crystal  space group  theory  result
NiRu4Ir5  P4/mmm  DFT (r2SCAN)  site moments (Ni) 0.46 μB
Na2LiNpO4  P2/m  DFT (r2SCAN)  site moments (Np) 1.71 μB
TiTa₁₄Cr  Cmmm  DFT (r2SCAN)  site moments (Ti) -0.78 μB; site moments (Cr) 2.39 μB
BiNi2O4  Fd-3m  r2SCAN+U  site moments (Bi) -0.05 μB; site moments (Ni) 1.65 μB; site moments (O) -0.05 μB